Computed values

TlZn in Amm2
functional: PBEsol
remark: doubtful: the cell and its end members may not have kept one structure
alloy formation energy referenced to the P63/mmc phases of thallium and zinc: 235.0 meV per atom